First-principles data

formula, case, experimental value, functional, ionization potential [eV]
common salt, "(110) face, 11.9 Å thick layer", NaCl (Fm-3m): ionisation energy 9 eV, DFT (PBEsol), 6.26